Computed values

Pb2RuSnO6 in P4/mmm, tetragonal; DFT (PBE); lattice constant a 4.025 Å; lattice constant c 8.254 Å; density 9.069 g/cm³; mean distance to the nearest neighbour 2.179 Å